Crystal & Symmetry & Case & Functional & Remark & Result \\
\hline
NbSe2Cl2 & C2/m & gap: HSE06, wavelength: 589, thickness: 500 & r2SCAN with independent particles and HSE06's gap, where absorption reaches 1 per μm & by direct transitions alone, 0.28 eV above the indirect gap & photon energy at which the absorption coefficient reaches 1 μm⁻¹ 2.08 eV \\
sulvanite-type Cu3TaS4 & - & - & r2SCAN+rVV10 with independent particles and HSE06's gap, where absorption reaches 1 per μm & by direct transitions alone, 0.52 eV above the indirect gap & photon energy at which the absorption coefficient reaches 1 μm⁻¹ 3.43 eV \\
Mg2HgTe3 & P3m1 & - & r2SCAN+rVV10 with independent particles and r2SCAN+rVV10's gap, where absorption reaches 1 per μm & - & photon energy at which the absorption coefficient reaches 1 μm⁻¹ 1.01 eV \\
CaAc2HfS6 & P2_1/c & - & r2SCAN with independent particles and HSE06's gap, where absorption reaches 1 per μm & - & photon energy at which the absorption coefficient reaches 1 μm⁻¹ 3.30 eV \\
CsSnSb & P63mc & - & r2SCAN+rVV10 with independent particles and r2SCAN+rVV10's gap, where absorption reaches 1 per μm & by direct transitions alone, 0.28 eV above the indirect gap & photon energy at which the absorption coefficient reaches 1 μm⁻¹ 0.75 eV \\
Ca2HgAs2 & Cmc21 & - & an independent-particle absorption spectrum (r2SCAN+rVV10, shifted to HSE06's gap) & - & photon energy at which the absorption coefficient reaches 1 μm⁻¹ 1.16 eV; high-frequency dielectric constant ε∞ in the independent-particle approximation 11.01; spread in the absorption edge across light polarizations 0.21 eV; refractive-index anisotropy at 1310 nm 0.249; refractive index at 1310 nm 3.51; computed energy of the absorption threshold above the fundamental gap 0.24 eV \\
Tl2PtBr4 & I4/mmm & gap: HSE06, wavelength: 589, thickness: 500 & r2SCAN with independent particles and HSE06's gap, where absorption reaches 1 per μm & by direct transitions alone, 1.72 eV above the indirect gap & photon energy at which the absorption coefficient reaches 1 μm⁻¹ 3.91 eV \\
Sr2TiSnO6 & P2_1/c & - & an independent-particle absorption spectrum (r2SCAN, shifted to G0W0's gap) & - & photon energy at which the absorption coefficient reaches 1 μm⁻¹ 5.42 eV; refractive-index anisotropy at 230 nm 0.015; refractive index at 230 nm 2.68; computed energy of the absorption threshold above the fundamental gap 0.14 eV \\
KAgI2 & Cmc2_1 & gap: HSE06, wavelength: 589, thickness: 500 & r2SCAN+rVV10 with independent particles and HSE06's gap, where absorption reaches 1 per μm & by direct transitions alone, 0.14 eV above the indirect gap & photon energy at which the absorption coefficient reaches 1 μm⁻¹ 3.41 eV \\
beta-Ga2O3 & C2/m & - & r2SCAN+rVV10 with independent particles and HSE06's gap, where absorption reaches 1 per μm & by direct transitions alone, 0.10 eV above the indirect gap & photon energy at which the absorption coefficient reaches 1 μm⁻¹ 4.34 eV \\
Be(BF4)F & Cc & gap: HSE06, wavelength: 150, thickness: 500 & r2SCAN+rVV10 with independent particles and HSE06's gap, where absorption reaches 1 per μm & 0.53 eV above the gap & photon energy at which the absorption coefficient reaches 1 μm⁻¹ 11.36 eV \\
BiSBr & P3m1 & - & r2SCAN+rVV10 with independent particles and r2SCAN+rVV10's gap, where absorption reaches 1 per μm & by direct transitions alone, 0.10 eV above the indirect gap & photon energy at which the absorption coefficient reaches 1 μm⁻¹ 2.04 eV \\
rutile SnO2 & P42/mnm & - & r2SCAN with independent particles and HSE06's gap, where absorption reaches 1 per μm & 0.78 eV above the gap & photon energy at which the absorption coefficient reaches 1 μm⁻¹ 3.62 eV \\
CuInBr4 & P-42c & - & r2SCAN+rVV10 with independent particles and HSE06's gap, where absorption reaches 1 per μm & - & photon energy at which the absorption coefficient reaches 1 μm⁻¹ 2.62 eV \\
ordered GeSe0.5S0.5 & Pmc2_1 & - & an independent-particle absorption spectrum (r2SCAN, shifted to HSE06's gap) & by direct transitions alone, 0.65 eV above the indirect gap & photon energy at which the absorption coefficient reaches 1 μm⁻¹ 2.20 eV \\
cubic perovskite KPaO3 & - & - & an independent-particle absorption spectrum (r2SCAN, shifted to HSE06's gap) & by direct transitions alone, 0.80 eV above the indirect gap & photon energy at which the absorption coefficient reaches 1 μm⁻¹ 5.82 eV \\